* a-SiCN:H with 39 at.% H (modeled as Si36N22C28H54), reaction Si-H + HF → Si-F + H2 of one molecule with one Si-H bond, r(Si–H) = 1.49 Å, one bond selected for low E_TS, attacked Si CN = 1 (H) + 2 (N) + 1 (C), leaving H CN = 1 (Si): r²SCAN on r²SCAN+rVV10 geometries (remark: not checked against measurements; the glass is a bond-switching model) energy of the molecule beside the bond before it reacts (relative to the free gas and the empty glass) -0.29 eV
* borophosphosilicate glass (Si28B6P4O75, B:P:Si = 3:2:14), reaction P-O + NH3 → P-NH2 + H-O of one molecule with one P-O bond, at one 1.58 Å bond picked for a low transition state and for a low product, with the attacked P bonded to 4 O, and the leaving O to 1 P and 1 Si at an angle of 122° to the bond: PBE0-D3(BJ) on r²SCAN+rVV10 geometries (remark: not checked against measurements; the glass is a bond-switching model; other bonds change too) energy of the molecule beside the bond before it reacts (relative to the free gas and the empty glass) -0.98 eV
* Si27C18O45H54 model of organosilicate glass (SiCOH) with a methyl-to-silicon ratio of 2:3, reaction Si-CH3 + H2S → Si-SH + CH4 of one molecule with one Si-CH3 bond, scissile bond of 1.84 Å chosen to give a low-energy product, attacked Si center bearing 3 O and 1 C, departing C bearing 3 H and 1 Si, angled 110°, 111° and 111° from that bond: r²SCAN on r²SCAN+rVV10 geometries (remark: not checked against measurements; the glass is a bond-switching model) energy of the molecule beside the bond before it reacts (relative to the free gas and the empty glass) -0.13 eV
* a-SiO_x with x = 1.5 (simulation cell: Si44O66), reaction Si-Si + HF → Si-F + H-Si of one molecule with one Si-Si bond, at one representative 2.32 Å bond, attacked Si coordinated to 3 O and 1 Si, leaving Si coordinated to 2 O and 2 Si at 97°, 109° and 130° to that bond: rev-vdW-DF2 on r²SCAN+rVV10 geometries (remark: not checked against measurements; the glass is a bond-switching model) energy of the molecule beside the bond before it reacts (relative to the free gas and the empty glass) 0.00 eV
* amorphous HfSiO4, reaction Hf-O + NH3 → Hf-NH2 + H-O of one molecule with one Hf-O bond, at one 2.07 Å bond picked as typical, with the attacked Hf bonded to 6 O, and the leaving O to 1 Si and 2 Hf at angles of 100° and 141° to the bond: r²SCAN on r²SCAN+rVV10 geometries (remark: not checked against measurements; a learned potential made the glass; the search is unsure in glasses with a metal) energy of the molecule beside the bond before it reacts (relative to the free gas and the empty glass) -0.10 eV
* hydrogenated amorphous silicon carbide (SiC:H) with 42% H (modelled as Si40C44H60), reaction Si-H + NH3 → Si-NH2 + H2 of one molecule with one Si-H bond, at one 1.5 Å bond picked for a low transition state, with the attacked Si bonded to 1 H and 3 C, and the leaving H to 1 Si: PBE0-D3(BJ) on r²SCAN+rVV10 geometries (remark: not checked against measurements; the glass is a bond-switching model) energy of the molecule beside the bond before it reacts (relative to the free gas and the empty glass) -0.27 eV
* amorphous SiOCN with 11% H (modelled as Si40O40N18C10H14), reaction Si-N + HF → Si-F + H-N of one molecule with one Si-N bond, at one 1.73 Å bond picked for a low transition state, with the attacked Si bonded to 3 O and 1 N, and the leaving N to 1 H and 2 Si at angles of 116° and 116° to the bond: PBE0-D3(BJ) on r²SCAN+rVV10 geometries (remark: not checked against measurements; the glass is a bond-switching model) energy of the molecule beside the bond before it reacts (relative to the free gas and the empty glass) -0.78 eV
* amorphous SiO2, reaction Si-O + NH3 → Si-NH2 + H-O of one molecule with one Si-O bond, at one 1.61 Å bond picked as typical, with the attacked Si bonded to 4 O, and the leaving O to 2 Si at an angle of 158° to the bond: rev-vdW-DF2 on r²SCAN+rVV10 geometries (remark: not checked against measurements; a learned potential made the glass; other bonds change too) energy of the molecule beside the bond before it reacts (relative to the free gas and the empty glass) -0.60 eV
* vitreous AlN, reaction Al-N + H2 → Al-H + H-N of one molecule with one Al-N bond, a single bond of length 2.04 Å selected for low TS energy, target Al bound to 4 N, departing N bound to 4 Al at 87°, 114° and 116° from the bond: PBE0-D3(BJ) on r²SCAN+rVV10 geometries (remark: not checked against measurements; a learned potential made the glass; the search is unsure in glasses with a metal) energy of the molecule beside the bond before it reacts (relative to the free gas and the empty glass) 0.26 eV
* vitreous Hf2Si2O5N2, reaction Si-O + HF → Si-F + H-O of one molecule with one Si-O bond, at one 1.64 Å bond picked for a low transition state and for a low product, with the attacked Si bonded to 3 O and 1 N, and the leaving O to 1 Si and 2 Hf at angles of 90° and 138° to the bond: PBE0-D3(BJ) on r²SCAN+rVV10 geometries (remark: not checked against measurements; a learned potential made the glass; the search is unsure in glasses with a metal) energy of the molecule beside the bond before it reacts (relative to the free gas and the empty glass) -0.48 eV
* phosphorus-doped oxide (PSG) with 1 P per 8 Si (Si32P4O74 cell), reaction Si-O + H2 → Si-H + H-O of one molecule with one Si-O bond, site selected as typical, Si–O distance 1.63 Å, first shell of 4 O for the attacked Si and 2 Si for the leaving O, Si–O–Si = 130°: rev-vdW-DF2 on r²SCAN+rVV10 geometries (remark: not checked against measurements; the glass is a bond-switching model) energy of the molecule beside the bond before it reacts (relative to the free gas and the empty glass) -0.13 eV
* vitreous TiO2, reaction Ti-O + NH3 → Ti-NH2 + H-O of one molecule with one Ti-O bond, site selected as typical, Ti–O distance 1.82 Å, first shell of 5 O for the attacked Ti and 2 Ti for the leaving O, Ti–O–Ti = 146°: r²SCAN+rVV10 (remark: not checked against measurements; a learned potential made the glass; other bonds change too; the search is unsure in glasses with a metal) energy of the molecule beside the bond before it reacts (relative to the free gas and the empty glass) 1.01 eV
* vitreous Ga2O3, reaction Ga-O + H2O → Ga-OH + H-O of one molecule with one Ga-O bond, one representative bond, d(Ga–O) = 1.84 Å, forming ∠Ga–O–Ga = 114° and 114°, attacked Ga bound to 4 O, leaving O to 3 Ga: r²SCAN on r²SCAN+rVV10 geometries (remark: not checked against measurements; a learned potential made the glass; other bonds change too; the search is unsure in glasses with a metal) energy of the molecule beside the bond before it reacts (relative to the free gas and the empty glass) 0.65 eV
* vitreous Zr2Al2O7, reaction Al-O + NH3 → Al-NH2 + H-O of one molecule with one Al-O bond, for cleavage of one 1.79 Å bond chosen for its low final-state energy, with attack on Al bound to 4 O and the leaving O bridging 2 Al and 1 Zr at 112° and 135° to the cleaved bond: r²SCAN+rVV10 (remark: not checked against measurements; a learned potential made the glass; other bonds change too; the search is unsure in glasses with a metal) energy of the molecule beside the bond before it reacts (relative to the free gas and the empty glass) 0.93 eV
* vitreous Si4O5N2, reaction Si-N + HF → Si-F + H-N of one molecule with one Si-N bond, for one typical Si–N bond of length 1.73 Å, Si bound to 2 O and 2 N, departing N bound to 3 Si, Si–N–Si angles of 107° and 129° to this bond: r²SCAN+rVV10 (remark: not checked against measurements; a learned potential made the glass) energy of the molecule beside the bond before it reacts (relative to the free gas and the empty glass) -0.47 eV
* amorphous SiO2 (OH/Si = 1/6, modeled as Si36O75H6), reaction Si-OH + HF → Si-F + H2O of one molecule with one Si-OH bond, scissile bond 1.62 Å, one site picked for a low-lying TS, Si reaction center bound to 4 O, departing O bound to 1 H and 1 Si at 118° from the scissile bond: rev-vdW-DF2 on r²SCAN+rVV10 geometries (remark: not checked against measurements; the glass is a bond-switching model) energy of the molecule beside the bond before it reacts (relative to the free gas and the empty glass) -0.51 eV
* amorphous SiOₓ with x = 1.75 (modelled as Si40O70), reaction Si-O + NH3 → Si-NH2 + H-O of one molecule with one Si-O bond, at one 1.63 Å bond picked as typical, with the attacked Si bonded to 3 O and 1 Si, and the leaving O to 2 Si at an angle of 147° to the bond: r²SCAN on r²SCAN+rVV10 geometries (remark: not checked against measurements; the glass is a bond-switching model; other bonds change too) energy of the molecule beside the bond before it reacts (relative to the free gas and the empty glass) 0.16 eV
* hydrogenated amorphous silicon nitride (SiN:H) with 20% H (modelled as Si44N62H26), reaction Si-N + CH3OH → Si-OCH3 + H-N of one molecule with one Si-N bond, at one 1.79 Å bond picked for a low transition state and for a low product, with the attacked Si bonded to 1 H and 3 N, and the leaving N to 1 H and 2 Si at angles of 109° and 136° to the bond: r²SCAN+rVV10 (remark: not checked against measurements; the glass is a bond-switching model; includes a lasting rearrangement of the glass) energy of the molecule beside the bond before it reacts (relative to the free gas and the empty glass) 0.10 eV
* amorphous Al2O3, reaction Al-O + HF → Al-F + H-O of one molecule with one Al-O bond, at one 1.88 Å bond picked for a low transition state, with the attacked Al bonded to 5 O, and the leaving O to 3 Al at angles of 94° and 131° to the bond: PBE0-D3(BJ) on r²SCAN+rVV10 geometries (remark: not checked against measurements; a learned potential made the glass; other bonds change too; the search is unsure in glasses with a metal) energy of the molecule beside the bond before it reacts (relative to the free gas and the empty glass) -0.46 eV
* amorphous Al2SiO5, reaction Al-O + HF → Al-F + H-O of one molecule with one Al-O bond, at one 1.8 Å bond picked as typical, with the attacked Al bonded to 4 O, and the leaving O to 1 Si and 2 Al at angles of 92° and 138° to the bond: r²SCAN+rVV10 (remark: not checked against measurements; a learned potential made the glass; other bonds change too; the search is unsure in glasses with a metal) energy of the molecule beside the bond before it reacts (relative to the free gas and the empty glass) 0.62 eV
* FSG (SiOF) with 7 at.% F (modeled as Si36F8O68), reaction Si-O + H2 → Si-H + H-O of one molecule with one Si-O bond, site selected as typical, Si–O distance 1.62 Å, first shell of 4 O for the attacked Si and 2 Si for the leaving O, Si–O–Si = 150°: r²SCAN+rVV10 (remark: not checked against measurements; the glass is a bond-switching model) energy of the molecule beside the bond before it reacts (relative to the free gas and the empty glass) -0.13 eV
* a-SiBCN (8 at.% H, Si28B24N54C8H10 supercell), reaction Si-N + H2O → Si-OH + H-N of one molecule with one Si-N bond, at one representative 1.72 Å Si–N bond, attacked Si coordinated by 3 N and 1 C, leaving N by 1 B and 2 Si at 108° and 117° to that bond: rev-vdW-DF2 on r²SCAN+rVV10 geometries (remark: not checked against measurements; the glass is a bond-switching model; other bonds change too; this glass's gap and easiest reactions may be those of defects) energy of the molecule beside the bond before it reacts (relative to the free gas and the empty glass) 1.76 eV
* vitreous GeO2, reaction Ge-O + H2O → Ge-OH + H-O of one molecule with one Ge-O bond, site selected as typical, Ge–O distance 1.75 Å, first shell of 4 O for the attacked Ge and 2 Ge for the leaving O, Ge–O–Ge = 122°: r²SCAN+rVV10 (remark: not checked against measurements; a learned potential made the glass; other bonds change too) energy of the molecule beside the bond before it reacts (relative to the free gas and the empty glass) -0.62 eV
* vitreous MgSiO3, reaction Si-O + H2O → Si-OH + H-O of one molecule with one Si-O bond, for one 1.55 Å Si–O bond chosen for a low-energy transition state, attacked Si bonded to 4 O, leaving O bonded to 1 Si and 1 Mg with a bond angle of 151°: r²SCAN on r²SCAN+rVV10 geometries (remark: not checked against measurements; a learned potential made the glass; other bonds change too; the search is unsure in glasses with a metal) energy of the molecule beside the bond before it reacts (relative to the free gas and the empty glass) -0.35 eV
* vitreous Si2N2O, reaction Si-O + H2O → Si-OH + H-O of one molecule with one Si-O bond, single typical site: bond length 1.61 Å, Si under attack with 3 O and 1 N neighbors, departing O with 2 Si neighbors and a bond angle of 122°: rev-vdW-DF2 on r²SCAN+rVV10 geometries (remark: not checked against measurements; a learned potential made the glass) energy of the molecule beside the bond before it reacts (relative to the free gas and the empty glass) -0.10 eV
* Si32C16O48H32 model of organosilicate glass (SiCOH) in which one bridge in four is CH2, reaction Si-C + H2O → Si-OH + H-C of one molecule with one Si-C bond, one site picked for a low-lying TS, d(Si–C) = 1.84 Å, attacked Si bound to 2 O + 2 C, leaving C to 2 H + 2 Si, ∠Si–C–X = 105°, 113°, 122°: r²SCAN on r²SCAN+rVV10 geometries (remark: not checked against measurements; the glass is a bond-switching model) energy of the molecule beside the bond before it reacts (relative to the free gas and the empty glass) -0.27 eV
* vitreous InGaZnO4, reaction In-O + H2O → In-OH + H-O of one molecule with one In-O bond, at one 2.09 Å bond picked as typical, with the attacked In bonded to 5 O, and the leaving O to 1 Ga, 1 Zn and 1 In at angles of 102° and 137° to the bond: rev-vdW-DF2 on r²SCAN+rVV10 geometries (remark: not checked against measurements; a learned potential made the glass; other bonds change too; the search is unsure in glasses with a metal) energy of the molecule beside the bond before it reacts (relative to the free gas and the empty glass) -0.11 eV
* organosilicate glass (SiCOH) with one methyl group to each Si (modelled as Si22C22O33H66), reaction Si-CH3 + HF → Si-F + CH4 of one molecule with one Si-CH3 bond, at one 1.84 Å bond picked as typical, with the attacked Si bonded to 3 O and 1 C, and the leaving C to 3 H and 1 Si at angles of 110°, 111° and 113° to the bond: r²SCAN on r²SCAN+rVV10 geometries (remark: not checked against measurements; the glass is a bond-switching model) energy of the molecule beside the bond before it reacts (relative to the free gas and the empty glass) -0.42 eV
* amorphous hydrogenated silicon with 10 at.% hydrogen content (simulated as H12Si108), reaction Si-Si + HF → Si-F + H-Si of one molecule with one Si-Si bond, at one 2.43 Å bond picked for a low product, with the attacked Si bonded to 4 Si, and the leaving Si to 4 Si at angles of 62°, 91° and 119° to the bond: r²SCAN+rVV10 (remark: not checked against measurements; a learned potential made the glass; some cells of the glass have a lower form) energy of the molecule beside the bond before it reacts (relative to the free gas and the empty glass) -0.07 eV